DFT results

tetragonal ordered In0.5Al0.5Sb (space group P-4m2, No. 115) by DFT-PBEsol -> calculated band gap 0.49 eV
wurtzite CdSe (space group P63mc) by HSE06@PBE -> calculated band gap 1.46 eV; vs experimental value: band gap 1.74 eV (hexagonal)
monoclinic ordered ZnS0.5Te0.5 (space group Cm, No. 8) by MS2 -> calculated band gap 0.76 eV; vs experimental value: ZnS0.5Te0.5 (alloy): band gap 2.36 eV
monoclinic HfN4Nb2V (space group P2/m, No. 10), (100) biaxial strain, ε = -1.6% by DFT-r2SCAN -> calculated band gap 0.00 eV
trigonal Ga2NP (space group P-3m1, No. 164), at the lattice parameters of Al2NP by DFT (LDA) -> calculated band gap 0.00 eV
monoclinic As2LiO7Sc (space group C2, No. 5) by DFT-PBE -> calculated band gap 3.46 eV
monoclinic NbO8Ti3 (space group P2/m, No. 10), (010) biaxial strain, ε = -1% by vdW-DF-cx -> calculated band gap 0.00 eV
orthorhombic Ag4AlO6V (space group F222, No. 22), at the lattice parameters of Na4AlVO6 by DFT (LDA) (remark: doubtful: the gap is so narrow that the bands may be crossed or inverted) -> calculated band gap 0.10 eV
monoclinic Hg2Mg2Se3Te (space group Cm, No. 8) by HSE06@PBE -> calculated band gap 0.99 eV
B1 zirconium(III) nitride, +0.75% uniaxial strain parallel to [001] by AM05 -> calculated band gap 0.00 eV; vs experimental value: unstrained ZrN (NaCl type, Fm-3m): band gap 0 eV (a metal, no gap)
rock-salt lead monosulfide, P = 3 GPa by PBE+SOC (remark: doubtful: the gap is so narrow that the bands may be crossed or inverted) -> calculated band gap 0.05 eV; vs experimental value: PbS (Fm-3m) at ambient pressure: band gap 0.41 eV (bulk)
hexagonal C2HfSi (space group P63mc, No. 186) by DFT-PBEsol (remark: doubtful) -> calculated band gap 1.01 eV
monoclinic BiSbTe3 (space group P2/m, No. 10), +1% uniaxial strain parallel to [010] by HSEsol -> calculated band gap 0.39 eV
tetragonal ordered PtGe0.5Si0.5 (space group P4/mmm, No. 123), at the lattice parameters of Ni2GeSi by DFT (LDA) (remark: doubtful: it relaxed to a cell whose proportions differ from the given one's by over 8%) -> calculated band gap 0.00 eV
germanium(II) selenide, sheet, uniaxial Δa/a0 = +1.6%, with a the shortest lattice vector by HSE06@PBE -> calculated band gap 1.25 eV
tetragonal O9Pb3Ti2Zr (space group P4mm, No. 99), +2% uniaxial strain parallel to [110] by PBEsol+U -> calculated band gap 2.20 eV
rhombohedral AlBiO3, P = 2.5 GPa by DFT-r2SCAN -> calculated band gap 3.33 eV
trigonal C8Si5Zr3 (space group P3m1, No. 156), -1% uniaxial strain parallel to [0001] by DFT-r2SCAN -> calculated band gap 1.07 eV
trigonal Ag3K5 (space group P3m1, No. 156) by DFT-PBE -> calculated band gap 0.00 eV
cubic caesium lead bromide (space group Pm-3m, No. 221), sheared by +2.25% between the [001] and [110] axes by GW (G0W0 from PBE) -> calculated band gap 2.70 eV
orthorhombic O6Si2Zr (space group C222, No. 21) by DFT (LDA) -> calculated band gap 4.96 eV
alpha-CsCl (space group Pm-3m), +1.5% biaxial strain in the (001) plane by GW (G0W0 from PBE) -> calculated band gap 7.33 eV; vs experimental value: unstrained CsCl (Pm-3m): band gap 8.1 eV
vacancy-ordered double perovskite K2TiCl6 (space group Fm-3m), +1.6% uniaxial strain along [110] by B3LYP -> calculated band gap 3.74 eV
monoclinic O10Ta3V (space group Pm, No. 6), uniaxial [100] strain of +2%, laterally clamped by DFT-PBE -> calculated band gap 1.43 eV
tetragonal NiTiZn2 (space group P4/mmm, No. 123) by DFT-r2SCAN -> calculated band gap 0.00 eV
RuCoNiSi6 (space group P3m1), -1.5% uniaxial strain along [0001] by DFT-PBE -> calculated band gap 0.00 eV
orthorhombic Mo2ReS8Ta (space group Pmm2, No. 25), (010) biaxial strain, ε = -1.5% by vdW-DF-C09 -> calculated band gap 0.67 eV
SSeSn, sheet, uniaxially strained in-plane by +0.75%, normal to a shortest lattice vector by DFT-PBE -> calculated band gap 0.95 eV
tetragonal Co2Pd (space group I4/mcm, No. 140) by SCAN -> calculated band gap 0.00 eV
tetragonal germanous oxide (space group P4/nmm, No. 129) by DFT-HSE06 -> calculated band gap 1.48 eV
trigonal AsGaIn2P2 (space group P3m1, No. 156) by HSE06+D3(BJ) -> calculated band gap 1.25 eV
rhombohedral BiNa2O6Sb (space group R3, No. 146), (0001) biaxial strain, ε = -1% by HSE06@PBE -> calculated band gap 3.06 eV